{"compound": "Au(111) (clean surface)", "system": "ordered monolayer of the alkyne C6H10 (R-C≡CH → RCC* + ½ H2, R = butyl), 3.92 molecules/nm², 2 per cell", "method": "r²SCAN+rVV10 on rev-vdW-DF2 geometries", "remark": "not checked against measurements; without the herringbone reconstruction", "ΔE_rxn per molecule (vs uncoated surface + gas, negative if favourable) [eV]": -0.20, "work function Φ of the uncoated substrate [eV]": 5.30}